Computed values

monoclinic Ti₄V₂PdAu (No. 6); N12 (remark: doubtful: it includes the strain energy of another functional's geometry); energy of mixing from Ti2VAu and Ti2VPd in the Ama2 structure 0.529 meV/atom